DFT results

[HISS] YNi2Cu4 [I4/mmm], on the lattice of YNi2Zn4: theoretical E_gap = 0.0 eV
[DFT (PBEsol)] BaLaRu2Ge2 [P4mm]: ΔHf = -0.6 eV per atom